[HSE06 at r2SCAN's lattice] ferroelectric orthorhombic HfO2, C-for-O substitution adjacent to a Sr-for-Hf substitution, charge state +1, 3-fold coordinated O site, C1 symmetry: mean distance from C to 2 O neighbours (for the defect's C) = 1.388 Å